Calculated properties

formula & case & method & remark & ¹⁷O QCC (C_Q) [MHz] \\
\hline
Ga-Zn-O in the amorphous phase (Ga:Zn at. ratio 1:2) & O atom (bonded to 1 Ga and 2 Zn; 2.96 Å from the defect) at an O vacancy holding one H (charge -1; as H on metal; the missing O was bonded to 1 Ga and 3 Zn; nearest metals Zn at 1.8 Å, Zn at 1.9 Å, Zn at 1.9 Å, Ga at 2.3 Å and Zn at 3.2 Å) & LAK on r2SCAN geometries & such values missed their lab check; a learned potential made the glass; metals trap two of the electrons, and in HSE06 such forms are almost never as stable as charge +1 & 4.58 \\
In-Zn-O in the amorphous phase (In:Zn at. ratio 2:1) & O atom (bonded to 2 In and 1 Zn at 1.97 to 2.14 Å), defect-free, quenched sample 6 & r2SCAN with semicore states & such values missed their lab check; a learned potential made the glass & 2.89 \\